DFT (PBEsol) predicts that a neutral N-on-C antisite defect (N_{C}) in ZrTi₂CN₂ in No. 107 (30-site supercell) has an electronic density of states near the Fermi level (within about 0.4 eV) of 0.329 states/eV per atom.
DFT (PBE) predicts that an atomically thin sheet of VWSe₂S₂ (remark: doubtful) has an electronic density of states near the Fermi level (within about 0.4 eV) of 0.501 states/eV per atom.
DFT (r2SCAN) predicts that A15 Nb₃Ge (remark: doubtful: the average over energy may be far from the value at the Fermi level itself, and can even change the other way) has an electronic density of states near the Fermi level (within about 0.4 eV) of 0.979 states/eV per atom.
revPBE gives L12 Pt₃Cu an electronic density of states near the Fermi level (within about 0.4 eV) of 0.890 states/eV per atom, an isotropic shear modulus μ (Hill approximation) of 59.16 GPa, a VRH-averaged elastic modulus E of 161.8 GPa, a ΔH_mix from the Fm-3m end members Cu and Pt of -112.1 meV per atom, a Poisson's ratio (Voigt–Reuss–Hill average) of 0.367 and a longitudinal sound speed in the polycrystalline material of 3.965 km/s.
DFT (r2SCAN) gives WCoP in No. 62 an electronic density of states near the Fermi level (within about 0.4 eV) of 0.579 states/eV per atom.
DFT (PBE) gives face-centered cubic Pb (remark: doubtful) an electronic density of states near the Fermi level (within about 0.4 eV) of 0.586 states/eV per atom.
DFT (PBEsol) gives Hf₂Ge in No. 140 an electronic density of states near the Fermi level (within about 0.4 eV) of 0.406 states/eV per atom.
r2SCAN+D3(BJ) predicts that a neutral Si-on-Ge antisite defect (Si_{Ge}) in GeSi₃ in No. 166 (32-site supercell) has an electronic density of states near the Fermi level (within about 0.4 eV) of 0.440 states/eV per atom.
DFT (r2SCAN) gives a neutral W vacancy in TaWSe4 in P-6m2 (24-atom cell) an electronic density of states near the Fermi level (within about 0.4 eV) of 0.633 states/eV per atom.
DFT (PBE) gives Fe substituting for Ni (Fe_{Ni}) (next to 8 Zn) in Al₃Zn₂Ni₅ in No. 123 (20% Fe-doped) an electronic density of states near the Fermi level (within about 0.4 eV) of 0.555 states/eV per atom, a spin polarisation of the electronic states near the Fermi level of -16.27 %, a cell spin magnetic moment of 2.229 μ_B and a largest atomic spin magnetic moment of 2.428 μ_B.
DFT (r2SCAN) gives Sn₂GePb in No. 156 an electronic density of states near the Fermi level (within about 0.4 eV) of 0.152 states/eV per atom.
AM05 gives a neutral H interstitial in rutile CrO2 in P42/mnm (24-atom cell) an electronic density of states near the Fermi level (within about 0.4 eV) of 0.307 states/eV per atom, a spin polarisation of the electronic states near the Fermi level of 96.06 %, a cell spin magnetic moment of 17 μ_B and a largest atomic spin magnetic moment of 2.143 μ_B.
DFT (PBEsol) predicts that a neutral Mn-on-Rh antisite defect (Mn_{Rh}) in L21 TiRh₂Mn (32-site supercell) has an electronic density of states near the Fermi level (within about 0.4 eV) of 0.550 states/eV per atom, a spin polarisation of the electronic states near the Fermi level of 25.76 %, a cell spin magnetic moment of 37.88 μ_B and a largest atomic spin magnetic moment of 3.638 μ_B.
DFT (r2SCAN) gives a neutral vacant Co site (Vac_{Co}) (next to 11 Al and 1 Co) in Al₈Co₃ in No. 12 (33-site supercell) an electronic density of states near the Fermi level (within about 0.4 eV) of 0.388 states/eV per atom.
DFT (PBEsol) gives the neutral Co self-interstitial (Coᵢ) in Ni₃CoSi₈ in No. 221 (24-site supercell) an electronic density of states near the Fermi level (within about 0.4 eV) of 0.235 states/eV per atom.
WC gives N substituting for O (N_{O}) (site 2 of 2) in Co₂Sr₂O₅ in No. 123 (5% N-doped) an electronic density of states near the Fermi level (within about 0.4 eV) of 0.559 states/eV per atom, a spin polarisation of the electronic states near the Fermi level of -70.81 %, a cell spin magnetic moment of 21.31 μ_B and a largest atomic spin magnetic moment of 2.230 μ_B.
DFT (PBEsol) gives Ni₃Co₃Fe₂ in No. 115 an electronic density of states near the Fermi level (within about 0.4 eV) of 0.888 states/eV per atom and a largest atomic spin magnetic moment of 2.686 μ_B.
PBE+D3(BJ) predicts that K in No. 225 has an electronic density of states near the Fermi level (within about 0.4 eV) of 0.752 states/eV per atom.
r2SCAN+rVV10 predicts that Br substituting for Se (Br_{Se}) (site 5 of 7) in Pt₅S₃Se₇ in No. 156 (14.3% Br-doped) has an electronic density of states near the Fermi level (within about 0.4 eV) of 0.282 states/eV per atom.
vdW-DF-cx gives a neutral vacant Mo site (Vac_{Mo}) (site 2 of 2) in Mo₂WTaS₈ in No. 25 (24-site supercell) an electronic density of states near the Fermi level (within about 0.4 eV) of 0.587 states/eV per atom.
AM05 predicts that Ga substituting for Si in Co2SiO4 in I41/amd (1 in 4) has an electronic density of states near the Fermi level (within about 0.4 eV) of 0.632 states/eV per atom, a spin polarisation of the electronic states near the Fermi level of -90.29 %, a cell spin magnetic moment of 25 μ_B and a largest atomic spin magnetic moment of 2.644 μ_B.
DFT (r2SCAN) predicts that In substituting for Au (In_{Au}) in A15 AuTi₃ (1 of 8 replaced) has an electronic density of states near the Fermi level (within about 0.4 eV) of 0.977 states/eV per atom.
r2SCAN+D3(BJ)-ATM+SOC gives As substituting for Se (As_{Se}) (next to 3 Ta) in MoTaSe₄ in No. 187 (1 of 16 replaced) an electronic density of states near the Fermi level (within about 0.4 eV) of 0.345 states/eV per atom.
DFT (PBE) gives a neutral Cu-on-Si antisite in ZrCuSiAs in P4/nmm (32-atom cell) an electronic density of states near the Fermi level (within about 0.4 eV) of 0.235 states/eV per atom.
DFT (r2SCAN) predicts that the neutral Zr self-interstitial (Zrᵢ) in RuZr₂C in No. 194 (32-site supercell) has an electronic density of states near the Fermi level (within about 0.4 eV) of 0.609 states/eV per atom.
DFT (PBE) gives Si substituting for Ga (Si_{Ga}) (next to 1 As, 3 In and 3 Li) in Ga₂InLi₂As in No. 156 (1 of 12 replaced) an electronic density of states near the Fermi level (within about 0.4 eV) of 0.266 states/eV per atom.
DFT (PBE) gives S substituting for N (S_{N}) (next to 2 Hf and 4 Ti) in TiHfN₂ in No. 47 (biaxially strained by +0.5% in the (100) plane ({110} in cubic notation), substituted fraction 1/16) an electronic density of states near the Fermi level (within about 0.4 eV) of 0.370 states/eV per atom.
DFT (PBEsol) predicts that Ni₄PtFe₅ in No. 47 has an electronic density of states near the Fermi level (within about 0.4 eV) of 0.768 states/eV per atom, a spin polarisation of the electronic states near the Fermi level of -47.19 % and a largest atomic spin magnetic moment of 2.796 μ_B.
DFT (PBEsol) predicts that a neutral vacant Se site (Vac_{Se}) (next to 4 In and 2 Sb) in a sheet of InSbSe₃ (20-site supercell) (remark: doubtful) has an electronic density of states near the Fermi level (within about 0.4 eV) of 0.178 states/eV per atom.
DFT (r2SCAN) gives Mo substituting for Re in W6Re in P-1 (1 in 4) an electronic density of states near the Fermi level (within about 0.4 eV) of 0.537 states/eV per atom.
DFT (r2SCAN) predicts that NiFeSi₄ in No. 166 has an electronic density of states near the Fermi level (within about 0.4 eV) of 0.397 states/eV per atom.
DFT (PBEsol) gives Ga substituting for Si (Ga_{Si}) (site 4 of 9) in GeSi₉C₄ in No. 8 (1 of 18 replaced) (remark: doubtful: it relaxed to a cell whose proportions differ from the given one's by over 8%) an electronic density of states near the Fermi level (within about 0.4 eV) of 0.129 states/eV per atom.